First-principles data

With CHGNet 0.3.0 (machine-learned potential), we obtain for a 2D form of TaS<sub>2</sub> (tantalum disulfide) (biaxially strained in plane by +4%) an energy relative to the unstrained cell of 28.20 meV/atom and a mean in-plane stress, positive in tension of 3.538 N/m.
With SevenNet-l3i5 (machine-learned potential), we obtain for NiAl (nickel monoaluminide) (R-3m, rhombohedral) (under biaxial strain of +1.5% in the (0001) plane) an energy relative to the unstrained cell of 4.389 meV/atom and a mean in-plane stress, positive in tension of 3.549 GPa.